Q: What does a model fitted to full electron-phonon transport (PBEsol, on bands fitted to HSE06's) give for zinc-blende GaN (F-43m) (carriers: electrons)?
A: The peak directionally averaged thermoelectric power factor for electrons, predicted by a model fit to full matrix elements is 24 μW/(cm K²).